Simulation summary

Calculations on cubic InSnSb (F$\bar{4}$3m) with PET-OMat-S (machine-learned potential) (remark: doubtful: the cell is unstable against strain in DFT) yield an elastic constant C11 of 31.08 GPa, an elastic constant C12 of 37.24 GPa and an elastic constant C44 of -6.25 GPa.
Calculations on tetragonal Ti$_{2}$TaAl$_{5}$ (I4/mmm) with EAM (force field) yield an elastic constant C11 of 102.5 GPa, an elastic constant C12 of 108.9 GPa, an elastic constant C13 of 82.06 GPa, an elastic constant C33 of 89.43 GPa and an elastic constant C44 of 31.86 GPa.
With PET-MAD-S 1.6 (machine-learned potential), we obtain for tetragonal PbGeAs$_{2}$ (I$\bar{4}$2d) (remark: doubtful: it relaxed to a cell whose proportions differ from the given one's by over 8%) an elastic constant C11 of 97.14 GPa, an elastic constant C12 of 54.52 GPa, an elastic constant C13 of 33.48 GPa, an elastic constant C33 of 37.88 GPa and an elastic constant C44 of 12.89 GPa.
Calculations on PdO2 (Pa-3) with DFT-PBEsol (remark: doubtful: the cell is unstable against strain in DFT) yield an elastic constant C11 of 110.6 GPa, an elastic constant C12 of 179.0 GPa and an elastic constant C44 of 22.99 GPa.
Calculations on Sr4Zn (Pm-3m) with hybrid DFT (HSE06) yield an elastic constant C11 of 8.43 GPa, an elastic constant C12 of 17.41 GPa and an elastic constant C44 of 5.18 GPa.
With PET-MAD-S 1.6 (machine-learned potential), we obtain for cubic ZrPdAgSn (F$\bar{4}$3m) an elastic constant C11 of 119.5 GPa, an elastic constant C12 of 120.9 GPa and an elastic constant C44 of 50.76 GPa.
With PET-OMat-S (machine-learned potential), we obtain for rhombohedral HfSiCSn (R3m) (remark: doubtful: the cell is unstable against strain in DFT) an elastic constant C11 of 140.3 GPa, an elastic constant C12 of 66.57 GPa, an elastic constant C13 of 51.48 GPa, an elastic constant C33 of 269.3 GPa and an elastic constant C44 of -56.25 GPa.
With MACE-MPA-0 (machine-learned potential), we obtain for trigonal NaKPdC$_{2}$ (P3m1) an elastic constant C11 of 36.54 GPa, an elastic constant C12 of 24.05 GPa, an elastic constant C13 of 14.45 GPa, an elastic constant C33 of 282.9 GPa and an elastic constant C44 of 2.42 GPa.
With PET-OMat-S (machine-learned potential), we obtain for cubic KZnSb (F$\bar{4}$3m) an elastic constant C11 of 61.45 GPa, an elastic constant C12 of 6.59 GPa and an elastic constant C44 of -4.83 GPa.
With PET-OMat-S (machine-learned potential), we obtain for cubic RhGa$_{3}$ (Pm$\bar{3}$m) (remark: doubtful: the cell is unstable against strain in DFT) an elastic constant C11 of 109.2 GPa, an elastic constant C12 of 96.25 GPa and an elastic constant C44 of -14.48 GPa.
With PET-OMAD-S (machine-learned potential), we obtain for rhombohedral GePb$_{3}$C$_{3}$Sn (R3m) an elastic constant C11 of 121.3 GPa, an elastic constant C12 of 47.70 GPa, an elastic constant C13 of 59.56 GPa, an elastic constant C33 of 90.96 GPa and an elastic constant C44 of -11.02 GPa.
With MACE-MPA-0 (machine-learned potential), we obtain for rhombohedral Al$_{2}$AuZn$_{3}$ (R$\bar{3}$m) (remark: doubtful: the cell is unstable against strain in DFT) an elastic constant C11 of 86.75 GPa, an elastic constant C12 of 55.33 GPa, an elastic constant C13 of 75.21 GPa, an elastic constant C33 of 92.32 GPa and an elastic constant C44 of 12.40 GPa.
With PET-OMAD-S (machine-learned potential), we obtain for tetragonal LaRhPb$_{3}$ (I4mm) an elastic constant C11 of 87.56 GPa, an elastic constant C12 of 49.18 GPa, an elastic constant C13 of 54.01 GPa, an elastic constant C33 of 81.22 GPa and an elastic constant C44 of -17.12 GPa.
Calculations on tetragonal CsAgC$_{2}$ (P4/mmm) with PET-OMat-S (machine-learned potential) yield an elastic constant C11 of 17.71 GPa, an elastic constant C12 of 10.40 GPa, an elastic constant C13 of 0.51 GPa, an elastic constant C33 of 215.1 GPa and an elastic constant C44 of -0.07 GPa.
Calculations on tetragonal Pt$_{2}$AgGa (I4/mmm) with PET-OMat-S (machine-learned potential) (remark: doubtful: the cell is unstable against strain in DFT) yield an elastic constant C11 of 167.3 GPa, an elastic constant C12 of 193.1 GPa, an elastic constant C13 of 145.2 GPa, an elastic constant C33 of 205.2 GPa and an elastic constant C44 of 44.59 GPa.
With DFT-PBEsol, we obtain for Ca2Sc2O5 (P4/mmm) (remark: doubtful: the cell is unstable against strain in DFT) an elastic constant C11 of 173.9 GPa, an elastic constant C12 of 190.2 GPa, an elastic constant C13 of 70.33 GPa, an elastic constant C33 of 170.9 GPa and an elastic constant C44 of 33.12 GPa.